Simulation summary

According to vdW-DF-cx, a neutral Sb-on-P antisite (Sb_P) (site 4 of 4) in In₇P₄Sb₃ [No. 1] (simulation box of 28 atoms) has a calculated energy gap between occupied and unoccupied states of 0.016 eV. According to DFT-r2SCAN, a vanadium atom occupying a Ta lattice site (site 1 of 2) in AsNbPTa [No. 7] (1/8 substitution) has a calculated energy gap between occupied and unoccupied states of 0.000 eV. At the mBJ level, an Au atom occupying a Ta lattice site (Au_Ta) in M-O₄TaY (1/4 substitution) shows a calculated energy gap between occupied and unoccupied states of 2.434 eV. According to DD-r2SCANH, a S atom occupying a Cl lattice site (S_Cl) (12-fold site) in Ba₂Cl₆Sr [No. 189] (doped with 2.78% sulfur) has a calculated energy gap between occupied and unoccupied states of 3.867 eV, a total magnetization of the cell of 1 Bohr magnetons and a largest local spin magnetic moment μ_spin of 0.517 Bohr magnetons. At the r2SCAN+rVV10 level, a neutral Y vacancy (V_Y) (6-fold site) in CoI₁₂Y₇ [No. 148] (simulation box of 40 atoms) shows a calculated energy gap between occupied and unoccupied states of 0.000 eV. At the DFT-r2SCAN level, the neutral S self-interstitial (Sᵢ) in AgPd₃S₄ [No. 84] (simulation box of 32 atoms) shows a calculated energy gap between occupied and unoccupied states of 0.000 eV. At the DD-r2SCANH level, a neutral C vacancy (3-fold site) in K3CuC4N4 [R3c] (48-atom cell) shows a calculated energy gap between occupied and unoccupied states of 5.704 eV, a total magnetization of the cell of 2 Bohr magnetons and a largest local spin magnetic moment μ_spin of 1.336 Bohr magnetons. At the AM05 level, BaPdTe [No. 194] shows a calculated energy gap between occupied and unoccupied states of 0.000 eV. According to DFT (LDA), a Sn atom occupying a Sb lattice site (Sn_Sb) (site 3 of 4) in Al₂In₅Sb₇ [No. 44] (1/14 substitution) has a calculated energy gap between occupied and unoccupied states of 0.000 eV. At the DFT-PBEsol level, a Cd atom occupying an Ag lattice site (Cd_Ag) in AgHgRbSe₂ [No. 12] (1/6 substitution) shows a calculated energy gap between occupied and unoccupied states of 0.000 eV. At the rVV10 level, Cd substituting for Ga (site 3 of 4) in Ga2TeSe [P-1] (1 in 16) shows a calculated energy gap between occupied and unoccupied states of 0.000 eV. At the optB88-vdW level, a Sn atom occupying a Tl lattice site (Sn_Tl) in AuS₂Tl [No. 127] (1/8 substitution) shows a calculated energy gap between occupied and unoccupied states of 0.000 eV. According to rVV10, a neutral Se vacancy (site 3 of 4) in Hf3Zr2S6Se4 [P3m1] (45-atom cell) has a calculated energy gap between occupied and unoccupied states of 0.000 eV. At the DFT-HSE06 level, stannite CdCu₂Se₄Sn shows a calculated energy gap between occupied and unoccupied states of 0.618 eV. According to DD-RSH-CAM, a Re atom occupying a Ta lattice site (Re_Ta) in trirutile O₆Ta₂Zn (1/8 substitution) has a calculated energy gap between occupied and unoccupied states of 2.457 eV, a total magnetization of the cell of 2 Bohr magnetons and a largest local spin magnetic moment μ_spin of 1.182 Bohr magnetons. According to BLYP, S substituting for Te (site 4 of 6) in CdHgTe2 [P3m1] (1 in 24) has a calculated energy gap between occupied and unoccupied states of 0.000 eV. At the DFT-HSE06 level, a B atom occupying a Si lattice site (B_Si) in Cu₂Se₂SiTe₂Zn [No. 5] (1/4 substitution) shows a calculated energy gap between occupied and unoccupied states of 0.000 eV. According to DFT (LDA), Cd₂Hg₃STe₄ [No. 8] has a calculated energy gap between occupied and unoccupied states of 0.000 eV. At the DFT-HSE06 level, a Mo atom occupying a Sr lattice site (Mo_Sr) in cubic perovskite O₃SiSr (1/7 substitution) shows a calculated energy gap between occupied and unoccupied states of 2.022 eV, a total magnetization of the cell of 4 Bohr magnetons and a largest local spin magnetic moment μ_spin of 3.396 Bohr magnetons. According to DSH, a Ti atom occupying a Ca lattice site (Ti_Ca) in orthorhombic CaF₂ (1/8 substitution) has a calculated energy gap between occupied and unoccupied states of 6.793 eV, a total magnetization of the cell of 2 Bohr magnetons and a largest local spin magnetic moment μ_spin of 1.746 Bohr magnetons. According to optPBE-vdW, a Bi atom occupying a Mg lattice site (Bi_Mg) (site 1 of 2) in CdMgTe₂ [No. 160] (1/8 substitution) has a calculated energy gap between occupied and unoccupied states of 0.021 eV. According to DFT-PBEsol, a N atom occupying an O lattice site (N_O) (site 2 of 4) in O₈SnTi₃ [No. 3] (1/32 substitution) has a calculated energy gap between occupied and unoccupied states of 0.689 eV. According to evGW@r2SCAN, Si substituting for B (site 3 of 5) in AlB5N6 [P3m1] (5% Si) has a calculated energy gap between occupied and unoccupied states of 1.600 eV. At the DD-r2SCANH level, an In atom occupying a Se lattice site (In_Se) in plumboselite (O₅Pb₃Se) (1/4 substitution) shows a calculated energy gap between occupied and unoccupied states of 1.927 eV, a total magnetization of the cell of 1 Bohr magnetons and a largest local spin magnetic moment μ_spin of 0.343 Bohr magnetons. According to DFT-HSE06, an I atom occupying a Te lattice site (I_Te) in AuRbTe [No. 194] (1/8 substitution) has a calculated energy gap between occupied and unoccupied states of 0.000 eV. According to DD-PBE0, a Bi atom occupying a Li lattice site (Bi_Li) in FeLa₂LiO₆ [No. 148] (1/4 substitution) (remark: not the ground state) has a calculated energy gap between occupied and unoccupied states of 1.626 eV, a total magnetization of the cell of 14 Bohr magnetons and a largest local spin magnetic moment μ_spin of 3.296 Bohr magnetons. According to DFT-HSE06, a neutral La interstitial in LaAg3Sb2 [P-3m1] (36-atom cell) has a calculated energy gap between occupied and unoccupied states of 0.000 eV. According to vdW-DF3-opt1, a Sn atom occupying an As lattice site (Sn_As) in Ag₂AsCuSe₄ [No. 82] (1/5 substitution) has a calculated energy gap between occupied and unoccupied states of 0.000 eV. At the LDA (VWN) level, RbNa2Au3Bi2 [R-3m] shows a calculated energy gap between occupied and unoccupied states of 0.000 eV. According to SCAN+rVV10, a Cl atom occupying a Te lattice site (Cl_Te) (next to 3 In) in AgIn₅Te₈ [No. 111] (1/16 substitution) has a calculated energy gap between occupied and unoccupied states of 0.000 eV. At the DD-r2SCANH level, a Hg atom occupying a Na lattice site (Hg_Na) (site 1 of 2) in Cl₆IrLiNa₂ [No. 146] (1/8 substitution) shows a calculated energy gap between occupied and unoccupied states of 2.755 eV, a total magnetization of the cell of 1 Bohr magnetons and a largest local spin magnetic moment μ_spin of 0.501 Bohr magnetons. At the DFT (LDA) level, Ge₂Si₃Sn₃ [No. 156] shows a calculated energy gap between occupied and unoccupied states of 0.000 eV.